DFT results

We ran ωB97X-D3(BJ) on gaseous GaBr3(SMe2) (name: tribromo(dimethyl sulfide)gallium) and found that its shortest centre–ligand Ga–Br bond distance is 2.292 angstrom, its maximum centre-to-ligand Ga–Br distance is 2.304 angstrom, its gallium–sulfur distance is 2.387 angstrom, its smallest angle subtended at gallium by two bonded bromine atoms is 115 degrees, its widest angle at gallium between two Ga–Br bonds is 119 degrees and its minimum bond angle θ(Br–Ga–S) is 101 degrees.